Calculated properties

crystal; symmetry; case; method; result
Ga2AlAs3; C2221; -; DFT (LDA); electron effective mass m* 0.06 m0
Sr2Cu3Sn; R-3m; -; vdW-DF2; density of states N(E) averaged over approximately E_F ± 0.2 eV 0.546 states/eV per atom
CdCN2; R-3m; ε_biax = +1% in the (0001) plane, all other strains zero; rev-vdW-DF2; "strain energy E_s 1.390 meV/atom; average in-plane normal stress (+ tensile, − compressive) 1.613 GPa"
vanadium ruthenium silicide V5RuSi2; P-4m2; -; DFT (r2SCAN); "phonon contribution to the basal-plane electrical resistivity at room temperature 56.48 μΩ cm; 300 K lattice-scattering resistivity along c 40.76 μΩ cm; electron-phonon coupling constant λ 0.416; average distance an electron travels between collisions at room temperature 3.521 nm"
scandium tantalum oxide ScTaO4; P21/c; -; DFT (r2SCAN); lowest ω_opt(Γ) (< 0 if imaginary) 74.15 cm-1
NbPt2Se4Te2; C2/m; using the VPt2Se4Te2 cell parameters; r2SCAN+rVV10; density of states N(E) averaged over approximately E_F ± 0.2 eV 0.773 states/eV per atom
potassium tantalum oxide KTaO3; Pm-3m; +1.2% shear deformation between [110] and [001]; PET-OMAD-S (machine-learned potential); "strain energy E_s 0.526 meV/atom; τ_shear 1.109 GPa"
TiGeO4; I-4m2; ε_biax = -3% in the (001) plane, all other strains zero; hybrid DFT (HSE06); computed E_g 4.29 eV